DFT results

PBEsol run on Mg2ZnCd2O5 in Cm, #8 finished: excess enthalpy over a mechanical mixture of Imm2 Mg2Zn3O5 and Imm2 Mg2Cd3O5 = 3.404 meV atom⁻¹
r²SCAN run on Nb6WPt(100) slab in I4/mmm, #139, 9.2 Å thin film finished: electronic DOS in a window of about ±0.2 eV centered on the Fermi energy = 0.929 states/eV per atom
r²SCAN+SOC run on BaSrZn2SiSn(11-20) slab in P3m1, #156, 8.9 Å thin film finished: EA = 2.98 eV
mTASK run on Ga2PSb(110) slab in I-42d, #122, 16.3 Å thin film finished: EA = 3.37 eV
HSE06 run on B2 SmTl finished: electronic DOS in a window of about ±0.2 eV centered on the Fermi energy = 2.833 states/eV per atom, electron spin polarization in an energy window around EF = 83.37 %, largest local magnetic moment (spin contribution) = 5.744 Bohr magnetons
PET-OMAD-S (machine-learned potential) run on CASN in P21, #4 finished: bulk modulus B = 171 GPa
vdW-DF3-opt2 run on Ti in P6/mmm, Rh substituting for Ti (11-fold site), 1 in 36 (remark: doubtful: it includes the strain energy of another functional's geometry) finished: substitution energy E_sub = -1.17 eV
PBEsol run on Ag5Cu3 in Pmm2, Au substituting for Cu (site 2 of 2), 1 in 12 finished: lattice parameter a = 2.809 Å, lattice parameter b = 5.647 Å, cell parameter along the c axis = 7.525 Å, mean dopant–neighbour distance over the 12 closest atoms = 2.752 Å, relative change in mean atomic volume = 1.377 %
r²SCAN+D3(BJ)-ATM run on ZrTi2AgN in P4/mmm, neutral N interstitial, 30-atom cell finished: electronic DOS in a window of about ±0.4 eV centered on the Fermi energy = 0.632 states/eV per atom
r²SCAN+SOC run on Ge7Si4C in Cm, #8, Si_Ge^{0} defect (site 5 of 7), relative to the pure elements, supercell of 36 atoms (remark: doubtful: it includes the strain energy of another functional's geometry) finished: defect formation enthalpy ΔHf = -0.09 eV
MACE-MPA-0 (machine-learned potential) run on Ti5Au2Al in I4/mmm, #139, V_Au^{0} defect, relative to the pure elements, supercell of 32 atoms finished: defect formation enthalpy ΔHf = 1.96 eV
PET-OMat-S (machine-learned potential) run on In2Al4As3Sb3 in Cm, #8 finished: bulk modulus B = 51 GPa